Calculated properties

Compound	Space group	Case	Theory	Remark	Result
single Pb atom on suspended h-BN monolayer with a tetravacancy centred on one N whose 6 edge atoms are each terminated by one H	-	at the saddle point for penetration through the sheet	r2SCAN+rVV10	-	r_min(Pb–B) 2.92 Å; energy required to deform the sheet 1.01 eV
interstitially incorporated Au in amorphous La2O3	-	+1 charge state, average over supercells	r²SCAN	a learned potential made the glass	Q_Bader(Au) at the saddle point of the migration path 0.25 e; transition-state total magnetic moment for migration 0.0 μB; distance between Au and the closest neighboring atom in the activated state of migration 2.04 Å; E_strain of the glass (transition state of migration) 1.29 eV
wurtzite AlN	-	(Mg_Al + B_Al) complex, charge 0, spin 1/2, about Cs symmetry, nucleus: B with 3 N at 1.47 to 1.54 Å, part of the defect, 2.77 Å from the atom with the most spin	HSE	-	e²qQ/h for ¹¹B 3.60 MHz; EFG asymmetry parameter η 0.24; N↑ − N↓ in the atom's Voronoi cell 0.001 electrons; l = 1 component of the spin population in the atom's PAW sphere -0.005 electrons
θ-Al2O3	C2/m	Hf on Al's site next to a vacancy of Al, charge 0, spin 1, on the Al site with 4 O at a mean 1.77 Å and the Al site with 4 O at a mean 1.77 Å, about Cs symmetry, nucleus: Al with 4 O at 1.75 to 1.79 Å, 3.19 Å from the atom with the most spin, mean of 2 alike	PBEsol on HSE06 geometries	the ground state is unsure	²⁷Al quadrupolar coupling constant 5.40 MHz; N↑ − N↓ in the atom's Voronoi cell 0.000 electrons
Mo	Im-3m	ordered alloy with Zr on 1 of 16 Mo sites, neutral Mo15Zr cell of symmetry Pm-3m, in tension along [100], other stresses relaxed	r²SCAN	-	length of the most stretched Mo–Mo bond at 0% tensile strain 3.213 Å; length of the most stretched Mo–Mo bond at 1% tensile strain 3.249 Å; length of the most stretched Mo–Mo bond at 2.5% tensile strain 3.302 Å; length of the most stretched Mo–Mo bond at 5% tensile strain 3.393 Å; length of the most stretched Mo–Mo bond at 7.5% tensile strain 3.488 Å; length of the most stretched Mo–Mo bond at 10% tensile strain 3.586 Å
baddeleyite-type HfO2	-	(Y_Hf + F_O) complex, charge +1, spin 1/2, on the O site with 3 Hf at a mean 2.08 Å, about C1 symmetry, nucleus: Hf with 7 O at 2.06 to 2.18 Å, 2.13 Å from the atom with the most spin	r2SCAN on HSE06 geometries	the isotropic part lacks core polarization	isotropic component of the ¹⁷⁷Hf hyperfine tensor -19.5 MHz; ¹⁷⁷Hf anisotropic hyperfine parameter b (A∥ = a + 2b) 0.73 MHz
α-PbO2-type TiO2 co-doped with 1 La on Ti sites and 1 Cl on O sites in 16 formula units	-	relaxed to zero stress, lowest-energy configuration sampled, SG P1	HSE06 on r2SCAN+rVV10 geometries	not checked against measurements; the α-PbO2-type cell is partly reconstructed; the α-PbO2-type cell's phonons weren't tested	calculated Eg 3.94 eV
Ge(OH)3-OSiH3 + H2O (aqueous Ge–O cleavage, SiGe oxide cluster model)	-	microsolvated by 4 additional waters, in pure water, associative channel	ωB97M-V/SMD//B3LYP-D4	this method missed its lab check	Gibbs energy change ΔG for forming the prereaction complex from the separated reactants at 25 °C 16.3 kJ mol⁻¹; ΔG(INT1, adduct) at 25 °C relative to separated reactants 30.6 kJ mol⁻¹; Gibbs free energy change from the separated reactants to the second intermediate, an adduct, at 25 °C 52.9 kJ mol⁻¹; Gibbs energy of the third reaction intermediate (adduct) minus the summed Gibbs energies of the individual reactants at 25 °C 45.2 kJ mol⁻¹; free energy of the product complex with respect to the isolated reactants at 25 °C 25.6 kJ mol⁻¹
MgZnO2	Pmc21	Ir on Mg's site, an ordered alloy, with the pure elements as reservoirs	HSE	a hybrid suits this metal reservoir poorly; not checked against measurements	formation energy E_f of the defect with charge -1 for a Fermi level at the top of the valence band 11.67 eV
Zr(CH3)Cp2 adsorbed on Al-terminated D023-ZrAl3(110)	-	-	optB88-vdW//rev-vdW-DF2	the same calculation in rev-vdW-DF2 missed its lab check	formation energy E_f with respect to solid zirconium and gaseous CH4 and H2 8.88 eV
a Si vacancy near the interface of pseudomorphic Si on Si0.75Ge0.25(001)	-	7.4 Å into the Si from interface 1, at a site bonded to 4 Si	HSE	one site in one model; this method missed its lab check	U_eff (q = +1) 0.08 eV; U_eff (q = 0) 0.58 eV; U_eff (q = -1) 0.24 eV
ZB GaAs	-	(H_i + Mg_Ga) complex, charge -1, spin 1/2, about Cs symmetry, nucleus: Ga with 4 As at 2.44 to 2.46 Å, 7.95 Å from the atom with the most spin	r2SCAN on HSE06 geometries	this charge is never the stable one; not fully relaxed; the isotropic part lacks core polarization; in a test radical the isotropic part was over 25% off the all-electron value	isotropic hyperfine parameter a(⁶⁹Ga) 184 MHz; ⁶⁹Ga anisotropic hyperfine parameter b (A∥ = a + 2b) 5.96 MHz
clean β-Si3N4(0001) surface	-	gain peak (mostly the antisymmetric C-H stretch of CH3 bonded to N; the higher in wavenumber of 2 such) in the infrared difference spectrum (after less before, reacting groups only, field normal to the surface, 20 cm-1 line width) of the step SiMe3(NMe2) → SiMe3* + NMe2*, simulation cell of 1.5 nm²	r2SCAN+rVV10	such values missed their lab check in r2SCAN+rVV10; the product may have lower forms	harmonic frequency ω 3088 cm-1
4H-SiC (P63mc) at a substitutional S doping level of 7.6×10²⁰/cm³ (1.56% of Si lattice sites)	-	neutral charge state, periodic dopant images, hexagonal site coordinated by 4 C, cell held at the pristine r2SCAN lattice, point symmetry m (Cs), SOC neglected	TASK on r2SCAN geometries	not checked against measurements; another form is close in energy, and other methods may prefer it	calculated average energy of the dopant-induced band in the gap above Ev 1.20 eV; calculated lower edge of the impurity band (IB) in the bandgap relative to EV 1.08 eV; calculated in-gap impurity band maximum above the valence band edge 1.29 eV; occupancy of the in-gap impurity band 100 %; S-projected weight of the in-gap impurity band 24 %; contribution of the atoms neighboring S to the in-gap impurity band 39 %
In2O3(111) (bixbyite, hydroxylated, bridging OH: 3.4 nm⁻²)	-	surface O atom (bonded to 3 In, and to Ga of the adsorbate; 0.4 Å below the adsorbate-free surface's top heavy atom) beside the adsorbed product of the step O-H* + GaMe3 → O-GaMe2* + CH4, at a coverage of 0.56/nm²	r2SCAN on r2SCAN+rVV10 geometries	the product may have lower forms	ground-state QTAIM charge of O -1.29 e; Bader charge on core-ionised O, counting the hole's positive charge -0.82 e
monoclinic ZrO2	P21/c	Ca on Zr's site next to F on O's site, charge 0, spin 1/2, on the O site with 3 Zr at a mean 2.09 Å, about C1 symmetry, nucleus: Zr with 7 O at 2.04 to 2.35 Å, 2.06 Å from the atom with the most spin	DD-PBE0 on HSE06 geometries	this charge is never the stable one; the isotropic part is numerically unsure by about 3 MHz; the isotropic part lacks core polarization	isotropic ⁹¹Zr HFCC 15.6 MHz
4H-SiC	P63mc	Ir_i center, 4H polytype, charge +2, spin 1/2, about Cs symmetry, nucleus: C with 4 Si at 1.86 to 2.04 Å and 1 Ir at 2.22 Å, 2.22 Å from the atom with the most spin	r2SCAN on HSE06 geometries	this charge is never the stable one; sensitive to the k-mesh	N↑ − N↓ in the atom's Voronoi cell 0.062 electrons
near-interface O vacancy in HfO2/GaAs(110)	-	d = 3.2 Å from interface 1 (upper GaAs(110)/a-HfO2 interface) into amorphous HfO2, coordinated by 4 Hf	HISS	one site in one model; a lower structure may be missing; the same calculation in HSE06 missed its lab check	+2/+1 trap level above the GaAs valence band edge 0.49 eV
gas-phase proton-transfer reaction WO2Cl2 + PH3 → WO2(PH2)Cl + HCl	-	-	transition-state theory with Eckart tunneling on r2SCAN-D4//ωB97X-D3(BJ)	the same calculation in ωB97M-V missed its lab check on rates	log10(k∞/cm³ molecule⁻¹ s⁻¹) at 100 °C -28.4; log10(k∞/cm³ molecule⁻¹ s⁻¹) at 200 °C -25.2; log10(k∞/cm³ molecule⁻¹ s⁻¹) at 300 °C -23.0; log10(k∞/cm³ molecule⁻¹ s⁻¹) at 400 °C -21.5
borophosphosilicate glass with a 3:2:14 molar ratio of boron to phosphorus to silicon (model composition Si28B6P4O75)	-	reaction P=O + HCl → P(Cl)-OH of one molecule with one P=O bond, at one 1.46 Å bond picked as typical, with the attacked P bonded to 4 O, and the double bond's O to 1 P	r2SCAN+rVV10	this method missed its lab check on reaction energies; the glass is a bond-switching model; the molecule splits at another bond first	ΔG of reaction at 25 °C, 1 bar per gas 1.39 eV; ΔG of reaction at 400 °C, 1 bar per gas 1.98 eV; ΔG of reaction at 900 °C, 1 bar per gas 2.73 eV
uncovered GaP(110) substrate	-	recoil ejection of Ga from the surface, gallium at a depth of 0.60 Å from the slab's highest atom, attached through 3 Ga–P bonds, recoiling perpendicularly outward, 0 K, 1.25 nm² cell	r2SCAN molecular dynamics	not checked against measurements; from the kinematics of one elastic head-on hit from behind, so not a sputtering threshold	minimum He ion energy needed to transfer the threshold recoil energy 33.5 eV; minimum Ne ion energy needed to transfer the threshold recoil energy 9.88 eV; minimum Ar ion energy needed to transfer the threshold recoil energy 7.43 eV; minimum Kr ion energy needed to transfer the threshold recoil energy 6.94 eV; minimum Xe ion energy needed to transfer the threshold recoil energy 7.59 eV; incident e⁻ energy at the onset of ejection by direct momentum transfer 185 keV
amorphous In-Ga-O with In:Ga = 3:1	-	Ga atom (bonded to 5 O; 2.24 Å from the defect) at interstitial H (charge +1; as a hydroxyl; nearest metals Ga at 2.2 Å, In at 2.6 Å, In at 2.6 Å, In at 2.7 Å and In at 2.7 Å)	r²SCAN	not checked against measurements; a learned potential made the glass; without the cell's charged background, about 0.2 eV higher per unit of positive charge; with the core hole its sign may differ	initial-state ΔBE(Ga 1s) vs. the Ga mean in the defect-free film -0.02 eV; initial-state Ga 1s core-level shift (CLS) from the same atom's binding energy in the pristine structure 0.29 eV
gas-phase proton-transfer reaction WBr3I2 + HI → WBr2I3 + HBr	-	-	r2SCAN-D4//ωB97X-D3(BJ)	the same calculation in ωB97M-V missed its lab check on transition metals' reaction enthalpies; strong spin-orbit coupling is left out	298 K reaction enthalpy 9.4 kJ mol⁻¹
zircon-type HfSiO4	-	(N_O + Al_Si) complex, charge +3, spin 1/2, about C1 symmetry, nucleus: Al with 4 O at 1.70 to 1.81 Å, part of the defect, 2.91 Å from the atom with the most spin	DD-PBE0 on HSE06 geometries	-	²⁷Al quadrupolar coupling constant -13.9 MHz; N↑ − N↓ in the atom's Voronoi cell 0.000 electrons
elementary step (CH3)2NNH2* → N(CH3)2* + NH2* over Ir(111) in the presence of 7.8 preadsorbed CO species per nm²	-	A = 1.03 nm²	harmonic transition-state theory on RPBE//rev-vdW-DF2	the layer rearranges into a higher form than its reference, and a lower one may exist; any barrier to entering the layer is left out; may be too fast, as any rise to the separated fragments isn't counted	log10 of the probability of reaction per impinging gas molecule at 300 °C, provided the layer does not block it -21.8
OH-terminated β-Ga2O3(010) with 5.8 terminal and 5.8 bridging hydroxyls per nm²	-	surface O atom (bonded to 2 H and Ga; donating an H bond to Cl; 0.2 Å below the adsorbate-free surface's top heavy atom) beside reacted HCl (split into Cl (on Ga) and H (on O)), at a coverage of 0.73/nm²	r2SCAN on r2SCAN+rVV10 geometries	other products may be lower	ground-state QTAIM charge of O -1.31 e; Bader charge on core-ionised O, counting the hole's positive charge -1.07 e
hydrolytic Ge–O scission in aqueous acid (H3O⁺) of the Ge(OH)3-OSiH3 cluster representing the oxide of SiGe	-	plus 6 explicit H2O, etchant conc. 1 M, proceeding associatively on a path other than the lowest found	LC-ωPBE-D3(BJ)/SMD//B3LYP-D4	this method missed its lab check; probably too high, as the hydronium must stay beside the bond	Gibbs free energy barrier at 25 °C (largest rise from the reactants or any preceding minimum) 53.2 kJ mol⁻¹
rock-salt AlN co-doped with 4.17 at.% Be and 4.17 at.% Si (cation basis)	-	fully relaxed, single Al44Be2Si2N48 SQS	r2SCAN+rVV10	-	ECN(N) 5.9; average bond length lav of N 2.003 Å
outward H diffusion at the Si-terminated h-MoSi2(10-11) surface	-	1.4 H atoms/nm², from the most stable subsurface site within 2.15 Å of the surface to the most stable surface site, tunneling neglected	BEEF-vdW + harmonic transition-state theory on rescaled rev-vdW-DF2 geometries and vibrations	not checked against measurements; almost no barrier, so only a formal rate	lg(k/s⁻¹) at 200 °C 13.0; lg(k/s⁻¹) at 300 °C 13.1; lg(k/s⁻¹) at 400 °C 13.1
AuAl2	Fm-3m	chromium diffusing by the vacancy mechanism, substituting for Al, as a complex with a vacant Al site	optB86b-vdW on r2SCAN geometries	not checked against measurements	vacancy–solute binding energy, positive for attraction 0.05 eV
gas-phase oxidative addition of CH4 to CoCl2 to form CoH(CH3)Cl2	-	-	r2SCAN-D4 on a saddle from the learned potential OrbMol-v2	not checked against measurements; DFT didn't confirm this saddle	transition-state electronic energy relative to the separated reactants (quartet path) 240.6 kJ/mol
uncoated wurtzite-phase ZnO (10-10)	-	ordered monolayer of the carboxylic acid C12H22O2 (R-COOH → RCOO* + H*, R = undec-10-enyl, H* on a surface anion)	BEEF-vdW on rev-vdW-DF2 geometries	not checked against measurements; a small difference, which magnifies errors	energy change per molecule added on taking the packing density from 2.98 to 3.98 per nm² (negative if energy is released) -1.4 eV; energy change per molecule added on taking the packing density from 3.98 to 4.47 per nm² (negative if energy is released) -3.0 eV